NaCl-type tin selenide; rev-vdW-DF2; density 6.012 g/cm³; avg. NN distance rNN 3.011 Å; unit-cell edge length a 6.022 Å; minimum distance from Sn to any other atom 3.011 Å; vs experiment: a = 6.02 Å (halite, 298 K); SnSe (Pnma): density 6.18 g/cm³ (theoretical (fully dense) density)
SnSSe, isolated sheet; MACE-MPA-0 (machine-learned potential); lowest zone-center optical phonon frequency (negative if imaginary) 136.1 cm-1
HfNb₇N₈ [P2/m, no. 10]; DFT-PBE; D(E) averaged from about 0.4 eV below to about 0.4 eV above EF 0.404 states/eV per atom
potassium hexachlorostannate (K₂SnCl₆) [P2₁/c, no. 14]; DFT-r2SCAN; computed bandgap energy 3.4 eV